Calculated properties

At the r2SCAN level, La2NiOsO6 [R-3] shows a compression modulus of 182 GPa.

According to r2SCAN, Sr2SF2 [P-3m1, no. 164] has a compression modulus of 62 GPa.

According to r2SCAN, Ta2ZrC [Cmmm, no. 65] has a compression modulus of 188 GPa.

According to r2SCAN+U, α-BaTiP2O8 has a compression modulus of 70 GPa.